Calculated properties

- Zr$_{3}$SiC (Cmcm, No. 63): r2SCAN 300 K resistivity of 8-nm-wide square nanowires from r2SCAN, corrected for spin-orbit interaction where applicable 25.7 micro-ohm cm, r2SCAN Drude scattering time τ of electrons at 300 K, including any SOC correction 10.6 fs, r2SCAN Ziman electron-phonon resistivity at 77 K, SOC-corrected where applicable 3.57 micro-ohm cm, r2SCAN plasma energy including any spin-orbit correction 3.81 eV, (1/ρ)(dρ/dT) of the phonon-limited resistivity at 300 K in r2SCAN with any SOC correction 0.398 % per K, ratio of the resistivity along the least conductive direction to that along the most conductive 2.80
- Nb3Mo2Ru (Cmmm): r2SCAN 300 K resistivity of 8-nm-wide square nanowires from r2SCAN, corrected for spin-orbit interaction where applicable 25.0 micro-ohm cm, r2SCAN Drude scattering time τ of electrons at 300 K, including any SOC correction 13.6 fs, r2SCAN Ziman electron-phonon resistivity at 77 K, SOC-corrected where applicable 1.53 micro-ohm cm, r2SCAN plasma energy including any spin-orbit correction 5.26 eV, (1/ρ)(dρ/dT) of the phonon-limited resistivity at 300 K in r2SCAN with any SOC correction 0.377 % per K, maximum-to-minimum directional resistivity ratio from r2SCAN with any spin-orbit coupling correction 1.08
- NbNiSi (Pnma, No. 62): r2SCAN 300 K resistivity of 8-nm-wide square nanowires from r2SCAN, corrected for spin-orbit interaction where applicable 70.5 micro-ohm cm, r2SCAN Drude scattering time τ of electrons at 300 K, including any SOC correction 10.0 fs, ρ$_{ph}$(77 K) from Ziman's resistivity formula 9.37 micro-ohm cm, r2SCAN plasma energy including any spin-orbit correction 2.65 eV, (1/ρ)(dρ/dT) of the phonon-limited resistivity at 300 K in r2SCAN with any SOC correction 0.376 % per K, maximum-to-minimum directional resistivity ratio from r2SCAN with any spin-orbit coupling correction 1.82
- LaPd$_{2}$Ga$_{3}$ (P6/mmm, No. 191): r2SCAN 300 K resistivity of 8-nm-wide square nanowires from r2SCAN, corrected for spin-orbit interaction where applicable 29.4 micro-ohm cm, r2SCAN Drude scattering time τ of electrons at 300 K, including any SOC correction 7.9 fs, r2SCAN Ziman electron-phonon resistivity at 77 K, SOC-corrected where applicable 3.72 micro-ohm cm, r2SCAN plasma energy including any spin-orbit correction 5.72 eV, (1/ρ)(dρ/dT) of the phonon-limited resistivity at 300 K in r2SCAN with any SOC correction 0.348 % per K, maximum-to-minimum directional resistivity ratio from r2SCAN with any spin-orbit coupling correction 1.01
- LaPdIn$_{5}$ (P4/mmm, No. 123): r2SCAN 300 K resistivity of 8-nm-wide square nanowires from r2SCAN, corrected for spin-orbit interaction where applicable 29.9 micro-ohm cm, r2SCAN Drude scattering time τ of electrons at 300 K, including any SOC correction 9.4 fs, r2SCAN Ziman electron-phonon resistivity at 77 K, SOC-corrected where applicable 3.77 micro-ohm cm, Drude plasma frequency calculated with r2SCAN 5.37 eV, (1/ρ)(dρ/dT) of the phonon-limited resistivity at 300 K in r2SCAN with any SOC correction 0.344 % per K, maximum-to-minimum directional resistivity ratio from r2SCAN with any spin-orbit coupling correction 1.67
- Ti$_{2}$CSe (P6$_{3}$/mmc, No. 194): r2SCAN 300 K resistivity of 8-nm-wide square nanowires from r2SCAN, corrected for spin-orbit interaction where applicable 48.6 micro-ohm cm, r2SCAN Drude scattering time τ of electrons at 300 K, including any SOC correction 30.3 fs, r2SCAN Ziman electron-phonon resistivity at 77 K, SOC-corrected where applicable 1.31 micro-ohm cm, r2SCAN plasma energy including any spin-orbit correction 2.70 eV, (1/ρ)(dρ/dT) of the phonon-limited resistivity at 300 K in r2SCAN with any SOC correction 0.461 % per K, maximum-to-minimum directional resistivity ratio from r2SCAN with any spin-orbit coupling correction 1.27
- nickel zinc boride Ni2ZnB (C2/m): r2SCAN 300 K resistivity of 8-nm-wide square nanowires from r2SCAN, corrected for spin-orbit interaction where applicable 19.5 micro-ohm cm, r2SCAN Drude scattering time τ of electrons at 300 K, including any SOC correction 16.2 fs, r2SCAN Ziman electron-phonon resistivity at 77 K, SOC-corrected where applicable 1.71 micro-ohm cm, r2SCAN plasma energy including any spin-orbit correction 4.76 eV, phonon-limited TCR at 300 K 0.394 % per K, maximum-to-minimum directional resistivity ratio from r2SCAN with any spin-orbit coupling correction 2.66
- BaZn$_{3}$Al$_{2}$ (Cmcm, No. 63): r2SCAN 300 K resistivity of 8-nm-wide square nanowires from r2SCAN, corrected for spin-orbit interaction where applicable 46.6 micro-ohm cm, r2SCAN Drude scattering time τ of electrons at 300 K, including any SOC correction 11.0 fs, r2SCAN Ziman electron-phonon resistivity at 77 K, SOC-corrected where applicable 6.43 micro-ohm cm, Drude plasma frequency calculated with r2SCAN 3.53 eV, (1/ρ)(dρ/dT) of the phonon-limited resistivity at 300 K in r2SCAN with any SOC correction 0.358 % per K, maximum-to-minimum directional resistivity ratio from r2SCAN with any spin-orbit coupling correction 1.56
- Er$_{2}$Cu$_{2}$In (P4/mbm, No. 127): r2SCAN 300 K resistivity of 8-nm-wide square nanowires from r2SCAN, corrected for spin-orbit interaction where applicable 31.4 micro-ohm cm, r2SCAN Drude scattering time τ of electrons at 300 K, including any SOC correction 7.3 fs, r2SCAN Ziman electron-phonon resistivity at 77 K, SOC-corrected where applicable 8.46 micro-ohm cm, r2SCAN plasma energy including any spin-orbit correction 4.02 eV, phonon-limited TCR at 300 K 0.346 % per K, maximum-to-minimum directional resistivity ratio from r2SCAN with any spin-orbit coupling correction 2.05
- Nb$_{4}$GaC$_{3}$ (P6$_{3}$/mmc, No. 194): r2SCAN 300 K resistivity of 8-nm-wide square nanowires from r2SCAN, corrected for spin-orbit interaction where applicable 46.8 micro-ohm cm, r2SCAN Drude scattering time τ of electrons at 300 K, including any SOC correction 11.3 fs, r2SCAN Ziman electron-phonon resistivity at 77 K, SOC-corrected where applicable 3.60 micro-ohm cm, r2SCAN plasma energy including any spin-orbit correction 3.50 eV, (1/ρ)(dρ/dT) of the phonon-limited resistivity at 300 K in r2SCAN with any SOC correction 0.427 % per K, maximum-to-minimum directional resistivity ratio from r2SCAN with any spin-orbit coupling correction 1.96
- Sr3Ga4Ge4 (C2/m): r2SCAN 300 K resistivity of 8-nm-wide square nanowires from r2SCAN, corrected for spin-orbit interaction where applicable 64.0 micro-ohm cm, r2SCAN Drude scattering time τ of electrons at 300 K, including any SOC correction 8.9 fs, r2SCAN Ziman electron-phonon resistivity at 77 K, SOC-corrected where applicable 10.90 micro-ohm cm, r2SCAN plasma energy including any spin-orbit correction 3.16 eV, (1/ρ)(dρ/dT) of the phonon-limited resistivity at 300 K in r2SCAN with any SOC correction 0.348 % per K, maximum-to-minimum directional resistivity ratio from r2SCAN with any spin-orbit coupling correction 3.30
- Pr$_{3}$Ni$_{4}$Ge$_{4}$ (Immm, No. 71): r2SCAN 300 K resistivity of 8-nm-wide square nanowires from r2SCAN, corrected for spin-orbit interaction where applicable 60.8 micro-ohm cm, r2SCAN Drude scattering time τ of electrons at 300 K, including any SOC correction 7.3 fs, r2SCAN Ziman electron-phonon resistivity at 77 K, SOC-corrected where applicable 10.36 micro-ohm cm, r2SCAN plasma energy including any spin-orbit correction 3.51 eV, (1/ρ)(dρ/dT) of the phonon-limited resistivity at 300 K in r2SCAN with any SOC correction 0.351 % per K, ratio of the resistivity along the least conductive direction to that along the most conductive 1.47
- perovskite CaNbO$_{3}$: r2SCAN 300 K resistivity of 8-nm-wide square nanowires from r2SCAN, corrected for spin-orbit interaction where applicable 35.9 micro-ohm cm, r2SCAN Drude scattering time τ of electrons at 300 K, including any SOC correction 12.4 fs, r2SCAN Ziman electron-phonon resistivity at 77 K, SOC-corrected where applicable 1.58 micro-ohm cm, r2SCAN plasma energy including any spin-orbit correction 4.06 eV, phonon-limited TCR at 300 K 0.463 % per K, maximum-to-minimum directional resistivity ratio from r2SCAN with any spin-orbit coupling correction 1.25
- Na5Ca2 (I4/mmm): r2SCAN 300 K resistivity of 8-nm-wide square nanowires from r2SCAN, corrected for spin-orbit interaction where applicable 22.9 micro-ohm cm, r2SCAN Drude scattering time τ of electrons at 300 K, including any SOC correction 38.9 fs, r2SCAN Ziman electron-phonon resistivity at 77 K, SOC-corrected where applicable 1.04 micro-ohm cm, r2SCAN plasma energy including any spin-orbit correction 4.86 eV, (1/ρ)(dρ/dT) of the phonon-limited resistivity at 300 K in r2SCAN with any SOC correction 0.348 % per K, ratio of the resistivity along the least conductive direction to that along the most conductive 1.02
- Zr$_{3}$AlC (P4/mbm, No. 127), spin-orbit: if heavy: r2SCAN 300 K resistivity of 8-nm-wide square nanowires from r2SCAN, corrected for spin-orbit interaction where applicable 65.0 micro-ohm cm
- Zr$_{3}$GaN (Cmcm, No. 63): r2SCAN 300 K resistivity of 8-nm-wide square nanowires from r2SCAN, corrected for spin-orbit interaction where applicable 23.7 micro-ohm cm, r2SCAN Drude scattering time τ of electrons at 300 K, including any SOC correction 9.9 fs, ρ$_{ph}$(77 K) from Ziman's resistivity formula 4.40 micro-ohm cm, r2SCAN plasma energy including any spin-orbit correction 3.84 eV, (1/ρ)(dρ/dT) of the phonon-limited resistivity at 300 K in r2SCAN with any SOC correction 0.380 % per K, maximum-to-minimum directional resistivity ratio from r2SCAN with any spin-orbit coupling correction 5.23